Formula, Symmetry, System, Theory, Remark, Result
cubic AlCo, Pm-3m, "unsupported (111) film with a thickness of 0.73 nm, made, 9-atomic-layer slab, Al termination on both surfaces, 300 K, current ∥ [10-1]", r²SCAN on rescaled PBEsol geometries, not checked against measurements, ballistic conductance per unit width G/W 6.88 G₀/nm; area-specific ballistic conductance G_bal/A 0.727 ×10¹⁵ S/m²; ballistic conductance per unit area relative to bulk 1.92; σ/σ_bulk in the constant relaxation time approximation with τ = τ_bulk 1.50
non-crystalline In–Ga–Zn oxide with [In]:[Ga]:[Zn] = 2:2:1, -, "Zn atom (bonded to 5 O; 3.77 Å from the defect) at interstitial H (charge -1; as a hydroxyl; nearest metals In at 2.5 Å, In at 2.7 Å, Ga at 2.8 Å, In at 2.8 Å and In at 2.9 Å)", HSE06 on r²SCAN geometries, "such values missed their lab check; a learned potential made the glass; metals trap two of the electrons, and in HSE06 such forms are almost never as stable as charge +1", ⁶⁷Zn quadrupole coupling constant (C_Q) -30.5 MHz
hydroxylated alpha-Al₂O₃ (0001) carrying 15.3 × 10¹⁴ bridging OH/cm², -, "gain peak (mostly the symmetric C-H stretch of CH3 bonded to Si) in the infrared difference spectrum (after less before, reacting groups only, field normal to the surface, 20 cm-1 line width) of the step O-H* + SiMe3(NMe2) → O-SiMe3* + HNMe2, cell covering 1.4 square nanometres", r²SCAN+rVV10, such values missed their lab check in r2SCAN+rVV10; the product may have lower forms, harmonic frequency ω 3007 1/cm
clean TiN(100) slab, -, "C atom (bonded to 2 H, C and Si) of intact adsorbed Si(nPr)Cl3, adsorbate coverage of 0.86 per nm²", PBEsol ΔSCF on r²SCAN+rVV10 geometries, "not checked against measurements; at best metastable, as a reacted form is lower; a bond of the surface opens; the hole is probably overscreened in this small cell", "core-level C 1s binding-energy shift (relative to C bonded to 2 H, C and Si in gaseous Si(nPr)Cl3, after adding the adsorbate-free surface's work function) -2.76 eV"
clean C54-TiSi₂(001), -, "reaction [C4H9O3P]* + Ru(tmm)(CO)3 → [C4H9O3P]Ru(tmm)(CO)2* + CO (Ru(tmm)(CO)3 = tricarbonyl(trimethylenemethane)ruthenium) at a full inhibitor layer of butylphosphonic acid (bound by BuPO3H2 → PC4H10O3* + H*; 3.8 per nm²), cell footprint 1.57 nm²", optB88-vdW//r²SCAN+rVV10, not checked against measurements; the slab has a lower form, "E_TS relative to the separated reactants 1.16 eV; reaction barrier from the adsorbed state 2.10 eV; energy of the adsorbed products relative to the separated reactants 0.99 eV; reaction energy including product desorption, relative to the separated reactants 0.89 eV"
zinc blende InSb, F-43m, "substitutional P impurity at the Sb site, using elemental reference phases for the atomic chemical potentials", rev-vdW-DF2 with HSE06 band edges, an unsure finite-size correction; not checked against measurements, formation energy (E_F = E_g/2) -0.17 eV; ground-state defect charge for E_F − E_V = E_g/2 0.00 e
Ga(NEt2)3 adsorbed on bare Cu(111), -, molecularly adsorbed at 0.67 per nm², vdW-DF2, -, shortest Ga_ads–Cu_surf bond distance 2.63 Å
polar o-HfO₂ co-doped on the cation sublattice with Gd (3.12%) and Ta (3.12%), -, "stress-free, Hf₃₀GdTaO₆₄ SQS supercell, one configuration", r²SCAN+rVV10, -, effective number of nearest neighbors of O 3.4; average first-shell bond length of O 2.130 Å
"W(NtBu)2(NMe2)2 adsorbed on Si0.5Ge0.5(100)-(2×1), with one Cl on each dimer atom", -, "coverage 0.41 per nm², intact", RPBE-D3//r²SCAN+rVV10, "not checked against measurements; the gap nearly closes, so it's sensitive to the cell and method; one random arrangement of the alloy", adsorption energy E_ads (negative = exothermic) -0.56 eV
a-SiO₂ slab with 4.1 surface OH per nm², -, "reaction C8H11O2Si* + H* → C6H6 + C2H6O2Si* at a full inhibitor layer of trimethoxy(phenyl)silane (bound by SiPh(OMe)3 + H* → SiC8H11O2* + CH4O; 2.1 per nm²), cell footprint 1.45 nm²", optB88-vdW//r²SCAN+rVV10, r2SCAN+rVV10 missed its lab check on layers' densities and losses; one patch of a glass that a learned potential made; the slab has a lower form, activation energy 1.67 eV; energy of reaction to the adsorbed products -0.85 eV; ΔE_rxn (separated products) -0.24 eV; by-product desorption energy 0.61 eV
wurtzite BeO, P6₃mc, substitutional Ta impurity at the Be site, DD-RSH-CAM, -, emission FWHM at 300 K for electron capture in charge state +2 0.88 eV
reaction Mo(NH3)* → Mo* + NH3* on Mo/N-terminated β-Mo2N(001), -, -, harmonic transition-state theory on optB88-vdW//rev-vdW-DF2, the same calculation in rev-vdW-DF2 missed its lab check on barriers; the program warned about an electronic state, "log10 of the reverse rate constant in s⁻¹ at 300 °C, per site at unit coverages 7.0"